formula & symmetry & case & theory & remark & result \\
\hline
AgSeO3 & P21/m & - & vdW-DF2 & - & mean density of states in a window of roughly ±0.2 eV centred on E$_{F}$ 0.686 states/eV per atom \\
Au & - & (10$\bar{1}$1) surface, slab thickness = 12.1 Å & rev-vdW-DF2 & - & mean density of states in a window of roughly ±0.2 eV centred on E$_{F}$ 0.301 states/eV per atom \\
Pt4Cu5Al & P-1 & (100) surface, 8.4 Å film & DFT (PBEsol) & - & mean density of states in a window of roughly ±0.2 eV centred on E$_{F}$ 0.413 states/eV per atom \\
Ti$_{3}$C$_{2}$N & Immm & - & r2SCAN meta-GGA & - & mean density of states in a window of roughly ±0.2 eV centred on E$_{F}$ 0.249 states/eV per atom \\
ZrAu2Ga & Fm-3m & (110) surface, 11.6 Å film & TASK & - & mean density of states in a window of roughly ±0.2 eV centred on E$_{F}$ 0.471 states/eV per atom \\
Au-Ga compound Au$_{2}$Ga$_{5}$ & - & slab model of the (001) surface, film thickness ~10 Å, plane indexed on the ordered lattice, Hg replacing the outermost Au atoms & r2SCAN meta-GGA & - & mean density of states in a window of roughly ±0.2 eV centred on E$_{F}$ 0.366 states/eV per atom \\
bcc Ta & - & - & DFT-LDA & - & mean density of states in a window of roughly ±0.2 eV centred on E$_{F}$ 1.386 states/eV per atom; average electron speed at the Fermi level 5.894 10⁵ m/s \\
W-Rh-Pt compound WRhPt & Imm2 & - & vdW-DF3-opt1 & - & mean density of states in a window of roughly ±0.2 eV centred on E$_{F}$ 0.593 states/eV per atom; average electron speed at the Fermi level 5.753 10⁵ m/s \\
Mn-Au-Zn compound MnAu$_{2}$Zn & - & slab model of the (110) surface, around 9 Å in thickness & GAM & - & mean density of states in a window of roughly ±0.2 eV centred on E$_{F}$ 0.445 states/eV per atom; spin polarization around the Fermi energy -15.76 %; maximum local spin moment 4.264 Bohr magnetons \\
Au-Ag-In compound AuAgIn$_{4}$ & P4/mmm & (101) surface, slab thickness = 3.8 Å & DFT (PBEsol) & - & mean density of states in a window of roughly ±0.2 eV centred on E$_{F}$ 0.421 states/eV per atom \\
Cr$_{2}$As (chromium arsenide) & P4/nmm & (100) surface, slab thickness = 10.5 Å & MS0 & doubtful & mean density of states in a window of roughly ±0.2 eV centred on E$_{F}$ 0.467 states/eV per atom; spin polarization around the Fermi energy -14.95 %; maximum local spin moment 3.518 Bohr magnetons \\
InGaAs$_{2}$ (indium gallium arsenide) & R$\bar{3}$m & (11$\bar{2}$0) surface, slab thickness = 7.7 Å & HSE06 hybrid DFT & - & mean density of states in a window of roughly ±0.2 eV centred on E$_{F}$ 0.179 states/eV per atom \\
PtPdTe$_{4}$ (platinum palladium telluride) & C2/m & (110) surface, slab thickness = 7.9 Å & DFT (PBEsol) & - & mean density of states in a window of roughly ±0.2 eV centred on E$_{F}$ 0.473 states/eV per atom \\
Sc3Te4 & C2/m & - & r2SCAN meta-GGA & - & mean density of states in a window of roughly ±0.2 eV centred on E$_{F}$ 0.498 states/eV per atom \\
Mg-Au-Zn compound Mg$_{3}$AuZn$_{2}$ & P4/mmm & (110) surface, slab thickness = 7.0 Å & r2SCAN meta-GGA & doubtful & mean density of states in a window of roughly ±0.2 eV centred on E$_{F}$ 0.387 states/eV per atom \\
Ca-Ag compound Ca$_{5}$Ag & P4/mmm & (110) surface, slab thickness = 8.0 Å & r2SCAN meta-GGA & - & mean density of states in a window of roughly ±0.2 eV centred on E$_{F}$ 1.056 states/eV per atom \\